Simulation summary

r²SCAN gives an O atom (bonded to 1 Ga and 2 Zn; 3.89 Å from the defect) at an O vacancy holding two H (charge +2; as one H on metal and a hydroxyl; the missing O was bonded to 2 In and 1 Ga; nearest metals Ga at 1.9 Å, In at 2.0 Å, In at 2.3 Å, Ga at 3.3 Å and Zn at 3.6 Å) in amorphous InGaZnO4 (cooled at 3 K/ps) (remark: such values missed their lab check; a learned potential made the glass) a ¹⁷O C_Q of 5.78 MHz and a η (EFG) of 0.49.